{"compound": "NbMoW2", "space_group": "P4/mmm", "method": "PBEsol", "theoretical band gap [eV]": 0.00}
{"compound": "In2Al3N5", "space_group": "R3m", "system": "+1% biaxial strain in the (0001) plane", "method": "DD-RSH-CAM", "theoretical band gap [eV]": 2.53}
{"compound": "AlB3PNAs2", "space_group": "Cm", "method": "M11-L", "theoretical band gap [eV]": 0.00}
{"compound": "V2MoTe6", "space_group": "C2/m", "system": "-0.75% uniaxial strain along [010]", "method": "rVV10", "theoretical band gap [eV]": 0.00}